DFT results

ωB97M-V//ωB97X-D3(BJ) run on gaseous Ti(OMe)⁺, cation of: methoxotitanium finished: spin multiplicity of the ground state = 3
ωB97M-V//ωB97X-D3(BJ) run on gaseous W(CO)2(PH3), name: dicarbonyl(phosphine)tungsten finished: spin multiplicity of the ground state = 1
ωB97M-V//PBE0-D3(BJ) run on gaseous WHBr3 finished: ground-state spin multiplicity = 3
ωB97M-V//ωB97X-D3(BJ) run on gaseous Co(SiH3)(CO)⁺, cation of: carbonyl(silyl)cobalt (remark: spin-contaminated) finished: spin multiplicity of the ground state = 2
ωB97M-V//ωB97X-D3(BJ) run on gaseous Co(NH2)(chd)⁻, anion of: amido(1,3-cyclohexadiene)cobalt (remark: a ground state's spin is unsure) finished: spin multiplicity of the ground state = 4
ωB97M-V//PBE0-D3(BJ) run on gaseous CoCl2(CO) (remark: a ground state's spin is unsure) finished: ground-state spin multiplicity = 4
ωB97M-V//ωB97X-D3(BJ) run on gaseous TaEtCl3⁺, rearranged, cation of: trichloro(ethyl)tantalum finished: spin multiplicity of the ground state = 1
ωB97M-V//ωB97X-D3(BJ) run on gaseous ZrFCl, name: chlorofluorozirconium finished: spin multiplicity of the ground state = 3
ωB97M-V//ωB97X-D3(BJ) run on gaseous RuOI⁻, anion of: iodooxoruthenium finished: spin multiplicity of the ground state = 5
ωB97M-V//ωB97X-D3(BJ) run on gaseous Co(NO)⁺, cation of: nitrosylcobalt (remark: spin-contaminated) finished: spin multiplicity of the ground state = 2
ωB97M-V//ωB97X-D3(BJ) run on gaseous SeO2Cl⁺, rearranged, cation of: chlorodioxoselenium finished: spin multiplicity of the ground state = 1
ωB97M-V//PBE0-D3(BJ) run on gaseous WCl5(PMe3) finished: ground-state spin multiplicity = 2